Calculated properties

| Compound | Space group | Case | Theory | Result |
|---|---|---|---|---|
| Cs2SnI6 | Fm-3m | -0.75% biaxial strain in the (001) plane | DFT-PBEsol | strain energy per atom 0.113 meV/atom; half-trace of the in-plane stress tensor (compression negative) -0.087 GPa |
| MgZr2O5 | Cmcm | - | SevenNet-0 (machine-learned potential) | E_f -3.19 eV/atom |
| ordered W0.25Mo0.75S2 | Pmm2 | (010) in-plane biaxial strain of +1% | optB86b-vdW | calculated lowest direct band-gap energy E_dir 1.359 eV |
| TiAl3 | Cmmm | - | optB88-vdW | lowest zone-center optical phonon frequency (negative if imaginary) 75.02 cm^-1 |